- m-ZrO2 (001) slab in vacuum (P21/c, 6 cation layers), 2×1 cell, bare, 1 Ce_Zr per 54 Å² cell, dopants in the middle layers: one-shot HSE06 on r2SCAN+rVV10 orbitals and geometries (remark: not checked against measurements) doping energy per Ce atom, fluorite CeO2 source and m-ZrO2 sink 0.522 eV per Ce